Calculated properties

UAs (space group Fm-3m) / hybrid DFT (HSE06) (remark: doubtful) / formation energy: -1.43 eV/atom [observed: formation enthalpy = -234.3 kJ/mol (298 K)]
W2TiO6 (space group P-6m2) / DFT (LDA) (remark: doubtful: it includes the strain energy of another functional's geometry) / formation energy: -2.48 eV/atom
hexagonal Zr₃PtPdNiAl₃ (space group P6̄2c) / DFT (r2SCAN) / formation energy: -0.89 eV/atom
Hf3SiO8 (space group I-42m) / DFT (r2SCAN) / formation energy: -3.57 eV/atom
Sr2Ge3O8 (space group C2/m) / hybrid DFT (HSE06) / formation energy: -2.22 eV/atom
FeCo5Al4 (space group P4/mmm) / PET-OMat-S (machine-learned potential) / formation energy: -0.49 eV/atom
Ni2AgCuIn2 (space group P-6m2) / DFT (PBEsol) / formation energy: 0.10 eV/atom
trigonal VTaCS₂ (space group P3m1) / rev-vdW-DF2 (remark: doubtful: it includes the strain energy of another functional's geometry) / formation energy: -0.99 eV/atom
tetragonal ZnIn₂GeO₆ (space group P4/mmm) / WC (remark: doubtful: it includes the strain energy of another functional's geometry) / formation energy: -1.02 eV/atom
orthorhombic Y₄CSeS (space group Imma) / MS-B86bl (remark: doubtful: it includes the strain energy of another functional's geometry) / formation energy: -1.25 eV/atom
rhombohedral Sc₄PtPd₂Zn (space group R3̄m) / MACE-MPA-0 (machine-learned potential) / formation energy: -0.87 eV/atom
orthorhombic Pt₂NiCu₉ (space group Cmmm) / WC (remark: doubtful: it includes the strain energy of another functional's geometry) / formation energy: -0.06 eV/atom
tetragonal Ir₂NbGe₂ (space group I4/mmm) / rev-vdW-DF2 (remark: doubtful: it includes the strain energy of another functional's geometry) / formation energy: -0.04 eV/atom
B1 zinc polonide / r²SCAN+SOC / formation energy: 0.00 eV/atom
orthorhombic Ta₂CuCo₃Ni₂ (space group Cmmm) / DFT (r2SCAN) / formation energy: -0.13 eV/atom
tetragonal VRhAu (space group I4mm) / DFT (r2SCAN) / formation energy: -0.20 eV/atom
tetragonal MgY₃Al₂ (space group P4/mmm) / vdW-DF2 / formation energy: -0.34 eV/atom
MgCdSe2 (space group R-3m) / DFT (r2SCAN) / formation energy: -1.04 eV/atom
monoclinic La₆BiSbSe₆ (space group Cm) / DFT (r2SCAN) / formation energy: -1.99 eV/atom
tetragonal ZrTaSi (space group I4/mmm) / DFT (PBEsol) / formation energy: -0.76 eV/atom
tetragonal BaCuTe₂ (space group P4/nmm) / DFT (PBEsol) / formation energy: -0.92 eV/atom
rhombohedral La₂CoCrO₆ (space group R3̄) / hybrid DFT (HSE06) / formation energy: -2.77 eV/atom
tetragonal IrCo₄Al₅ (space group P4/mmm) / PET-OMat-S (machine-learned potential) / formation energy: -0.67 eV/atom
hexagonal Zn₄GaAlO₇ (space group P6₃/mmc) / MACE-MPA-0 (machine-learned potential) / formation energy: -1.93 eV/atom
rhombohedral TiVO₃ (space group R3c) / vdW-DF2 / formation energy: -2.98 eV/atom
La4Ni3PtO10 (space group P-1) / hybrid DFT (HSE06) / formation energy: -2.47 eV/atom
trigonal TiNb₃Co₈ (space group P3m1) / PET-OMat-S (machine-learned potential) / formation energy: -0.19 eV/atom
orthorhombic Ag₂ScInS₄ (space group P222₁) / MACE-MPA-0 (machine-learned potential) / formation energy: -0.77 eV/atom
tetragonal RbKSc₂As₂O (space group I4mm) / revTPSS (remark: doubtful: it includes the strain energy of another functional's geometry) / formation energy: -1.55 eV/atom
cubic Ge₅C₃ (space group P4̄3m) / DFT (r2SCAN) / formation energy: 0.57 eV/atom
monoclinic Pb₄Zn₂S₃Se₃ (space group C2/m) / DFT (r2SCAN) / formation energy: -0.60 eV/atom
orthorhombic vanadium digermanide (space group Pnma) / DFT (r2SCAN) / formation energy: -0.09 eV/atom